Calculated properties

We ran r²SCAN+rVV10 on ZnCdHg2S4 [I-42m] and found that its density is 6.19 g/cc, its energy relative to the most stable decomposition products is 29 meV per atom and its cohesive energy is 2.63 eV/atom. When H_{i} in Pt3Ni2Sr [P6/mmm] is calculated with DFT (r2SCAN), the binding energy for single-H insertion is 0.01 eV, the relaxation volume of one H interstitial is 2.2 Å³ and the H-induced change in net cell magnetic moment (one atom added) is 0.14 Bohr magnetons.